Calculated properties

PBE+D3(BJ) run on hexagonal Al2SeS in P-6m2, +2.25% (0001) biaxial strain, out-of-plane dimension fixed finished: calculated energy gap = 1.22 eV
rev-vdW-DF2 run on orthorhombic AlB3N4 in Pmm2, 1 GPa (remark: doubtful) finished: directionally averaged hole effective mass (harmonic mean) = 1.138 m_0